{"formula": "amorphous InGaZnO4 (cooled at 3 K/ps)", "case": "O atom (bonded to 2 In, 1 Ga and 1 Zn; 3.17 Å from the defect) at an O vacancy (charge +2; the missing O was bonded to 1 In, 2 Ga and 1 Zn; nearest metals In at 2.2 Å, Zn at 2.4 Å, Ga at 2.5 Å, Ga at 2.8 Å and In at 3.1 Å)", "xc": "DFT (r2SCAN)", "remark": "such values missed their lab check; a learned potential made the glass", "oxygen-17 quadrupolar coupling C_Q [MHz]": 4.21, "quadrupolar asymmetry": 0.29}